DFT results

Q: What does rev-vdW-DF2//r²SCAN+rVV10 give for the etch step (*O)2SiF2 + HF(g) + H2O(g) → (*O)SiF3 + *OH + H2O(g) (HF breaking the Si-O back bond, with H2O as the proton's relay) on amorphous SiO2 with 4.1 OH per nm² (at a site where one Si atom starts bonded to F at 1.58, F at 1.58, O at 1.59, O at 1.61 Å, 1.45 nm² cell) (remark: not checked against measurements; a better way to the gas may need less; one patch of a glass that a learned potential made; one site of one small amorphous model; the reference surface relaxed to a lower form; the surface is metastable, as it has a lower form)?
A: The product desorption energy is 0.69 eV.

Task: estimate the ωB97M-V//r²SCAN+rVV10 result for the etch step *OH + *OH → *O + H2O(g) (H2O forming from OH and a neighbouring OH; once the site has reacted with 2 HBr) on bare monoclinic HfO2(001) (1.06 nm² cell) (remark: not checked against measurements; the product is barely a minimum; the surface is metastable, as it has a lower form).
Answer: product desorption energy 0.44 eV

Q: What does rev-vdW-DF2//r²SCAN+rVV10 give for the etch step (*N)2(*NH)Si(OH) + HF(g) + H2O(g) → (*N)2SiF(OH)···*NH2 + H2O(g) (HF adding across the Si-N back bond (to *NH), with H2O as the proton's relay) on β-Si$_3$N$_4$(0001) slab capped with 6.0 NH$_2$/nm² and 6.0 NH/nm² (1.50 nm² supercell) (remark: not checked against measurements; a better way to the gas may need less)?
A: The desorption energy of the gas-phase product is 0.67 eV.

Q: What does rev-vdW-DF2//r²SCAN+rVV10 give for the reaction Ge2H6(g) + Cl* → GeH3* + GeH3Cl(g) (exchange with a surface group; the two bonds swap partners) at a surface Si atom on Cl-covered Si(001)-2×1 (surface cell area 2.36 nm²) (remark: not checked against measurements; includes a rearrangement after desorption; other bonds change too; the product isn't quite the equation's)?
A: The desorption energy of the gaseous product is -0.20 eV.